Calculations on CH$_3$CHCH$_3$* → CH$_3$CCH$_3$* + H* on the Si-terminated tetragonal WSi$_2$(112) surface with harmonic transition-state theory on rev-vdW-DF2 (remark: this method missed its lab check on barriers; the barrier may be too low, as DFT didn't follow the whole path) yield a log10 k$_{fwd}$ (s⁻¹) at 200 °C of -3.1, a log10 k$_{fwd}$ (s⁻¹) at 300 °C of -0.4, a log10 k$_{fwd}$ (s⁻¹) at 400 °C of 1.5 and a log10 of the reverse reaction rate per site in s⁻¹ at unit coverages and 300 °C of 4.2. Calculations on an O atom (neighbours Ga at 1.78 Å (which has 4 O), Zn at 1.87 Å (4 O), Zn at 1.96 Å (4 O)) in amorphous InGaZnO_x (In/Ga/Zn molar ratio 1/3/2) (defect-free, quenched sample 3, 1 eV broadening, energy scale calibrated to ZnO's measured peak) with LAK with a full core hole on r2SCAN geometries (remark: not checked against measurements; a learned potential made the glass) yield an O K-edge absorption cross section at the 1st of 3 peaks of 0.76 Mb, a σ$_{peak}$ (O K-edge, 2nd of 3 peaks) of 1.02 Mb and an absolute height of the 3rd of 3 oxygen K-edge absorption peaks of 0.62 Mb. With r2SCAN on r2SCAN+rVV10 geometries, we obtain for a Mo atom (in MoO2; bonded to 2 O, and to 2 O of the surface) of the adsorbed product of the step O-H* + O-MoO2Cl* → (O)2MoO2* + HCl (earlier: MoO2Cl2 binds at O-H and loses Cl as HCl) on amorphous InGaZnO$_4$ with a surface OH density of 6.9 nm⁻² (coverage 0.86 per nm²) (remark: one small patch, and a learned potential made the glass; the surface is metastable, as it has a lower form; the product may have lower forms; less sure, as electrons probably drifted into a level that the hole pulls down) a Bader charge on core-ionised Mo, counting the hole's positive charge of 2.38 e and a change in adsorbate Bader electron population from the ground state to the core-hole state (overestimates electron transfer) of 0.67. Calculations on a germanium–oxygen divacancy (VGe–VO) in argutite (GeO$_2$) (charge -1, spin 1/2, about Cs symmetry, nucleus: Ge with 6 O at 1.87 to 1.95 Å, 3.36 Å from the atom with the most spin) with r2SCAN on HSE06 geometries (remark: the isotropic part lacks core polarization) yield a ⁷³Ge Fermi contact hyperfine interaction of 0.92 MHz and an anisotropic ⁷³Ge hyperfine coupling constant b (A∥ = a + 2b) of -0.06 MHz. Calculations on C_N substitutional defect at the 180° DW on (21$\bar{3}$0) in wz-AlN (an IDB* with a kink every 2½ cells, whose step moves those kinks, charge -1, one defect per 123 Å² of wall) with PBEsol on r2SCAN+rVV10 geometries (remark: not checked against measurements; uncorrected for its images' field, which can attract the wall) yield an E$_b$ to the domain wall (positive if attractive) of 0.010 eV and an absolute energy difference between the two domains of 0.000 eV. With HSE06 on r2SCAN+rVV10 geometries, we obtain for layered hexagonal (held flat) ZnO with Mg on 16.7% of the cation sites (clamped to the wurtzite phase's (0001) plane at +1% biaxial strain, one quasi-random Zn40Mg8O48 cell) (remark: this method missed its lab check) a calculated band gap (counting any defect levels) of 3.31 eV. With detailed balance with unit sticking on rev-vdW-DF2, we obtain for atomic I adsorbed on Mo/Si-terminated tetragonal MoSi2(110) (remark: this method missed its lab check on binding energies) a log10 of the rate constant for desorption in s⁻¹ at 200 °C of -16.4, a log10 of the rate constant for desorption in s⁻¹ at 300 °C of -11.1 and a log10 of the rate constant for desorption in s⁻¹ at 400 °C of -7.4. Calculations on the removal of one surface atom as SiF4(g) on Si(100) 2×1 with both atoms of every dimer bearing one H, and F in place of 6.8 H per nm² (1.18 nm² cell) with r2SCAN+rVV10 (remark: not checked against measurements; an upper bound) yield a removal energy at the easiest site found, with any ligands taken from the surface of 4.25 eV. With RPBE//r2SCAN+rVV10, we obtain for the etch step (*O)3Si(CH3) + H2O(g) → (*O)2Si(CH3)(OH) + *OH (H2O breaking the Si-O back bond) on amorphous SiO$_2$ surface bearing 4.1 Si-CH$_3$ groups per square nanometer (at the Si that starts bonded to O at 1.62, O at 1.64, O at 1.67 and C at 1.85 Å, whose 1.62 Å bond breaks, 1.45 nm² cell) (remark: not checked against measurements; may include the release of crowding strain; one patch of a glass that a learned potential made; one site of one small amorphous model) an E$_{rxn}$ (product minus isolated reactants) of 0.47 eV. Calculations on the initial uptake of bis(ethylcyclopentadienyl)ruthenium after the inhibitor diethyl sulfide (100 Pa; a layer with a one-molecule gap in each cell wherever it stays) on bare Cu(111) versus methylated amorphous SiO2 (a model of SiOCH), with 2.8 Si-CH3 and 1.4 OH per nm² (precursor at 10 Pa) with transition-state theory on optB88-vdW//r2SCAN+rVV10 (no better than guessing on published processes) (remark: r2SCAN+rVV10 missed its lab check on sticking probabilities; first steps on ideal surfaces, not a film's selectivity; one patch of a glass that a learned potential made; the limits are for a further step that takes 1 s or no time; the slab may have a lower form; this approach missed its lab check on selectivity; uptake on Cu(111) is rough; uptake on SiOCH may be too high) yield a lower limit of log10 r$_{uptake}$(Cu(111)) − log10 r$_{uptake}$(SiOCH) at 150 °C of 9.4, a lower limit of log10 r$_{uptake}$(Cu(111)) − log10 r$_{uptake}$(SiOCH) at 250 °C of 9.8, a lower limit of log10 r$_{uptake}$(Cu(111)) − log10 r$_{uptake}$(SiOCH) at 350 °C of 7.6, an upper limit of log10(R_Cu(111)/R_SiOCH) for uptake at 150 °C of 18.1, an upper limit of log10(R_Cu(111)/R_SiOCH) for uptake at 250 °C of 13.2 and an upper limit of log10(R_Cu(111)/R_SiOCH) for uptake at 350 °C of 10.4. With r2SCAN+rVV10, we obtain for magnesium- and titanium-codoped wurtzite Al$_{0.67}$Sc$_{0.33}$N, with 4.17% and 4.17% of cation sites occupied, respectively (stress-free, one quasi-random Al28Sc16Ti2Mg2N48 cell) a mean Bader charge on Al atoms of 2.49 e, a mean Bader charge on Sc atoms of 1.88 e, a mean Bader charge on Ti atoms of 2.03 e, a mean Bader charge on Mg atoms of 1.69 e and a mean Bader charge on N atoms of -2.24 e. With r2SCAN, we obtain for a Si dangling bond (backed by three Si, a model of the Pb1 centre) with added Br near the interface of SiO2 on Si(001) (0.7 Å into the Si from interface 2) (remark: one site in one model; the site was built around H, so may be tight; a lower structure may be missing; not checked against measurements) a binding energy with respect to atomic Br (positive = exothermic binding), q = 0 → 0 of 2.98 eV, a binding energy E$_b$ with respect to a free Br atom (E$_F$ at the Si VBM, E$_b$ > 0 if bound) of 2.98 eV, a binding energy relative to an isolated Br atom with the Fermi level at Si midgap (positive = bound) of 2.98 eV and an energy gained on binding a free bromine atom when the Fermi level lies at the conduction band minimum of silicon of 2.91 eV.